transition-state theory on r2SCAN+rVV10 (no better than guessing on published processes) gives the initial uptake of tetrakis(dimethylamido)hafnium after the inhibitor 2,2,6,6-tetramethyl-3,5-heptanedione (enol) (100 Pa; a layer with a one-molecule gap in each cell wherever it stays) on clean copper (111) versus OH-terminated amorphous SiO₂ (4.1 OH/nm²) (precursor partial pressure 10 Pa) (remark: this method missed its lab check on sticking probabilities; first steps on ideal surfaces, not a film's selectivity; one patch of a glass that a learned potential made; the slab has a lower form; this approach missed its lab check on selectivity; uptake on Cu(111) may be too high; uptake on SiO2 is rough) a log10 of the uptake rate ratio of Cu(111) to SiO₂ at 250 °C of -0.5.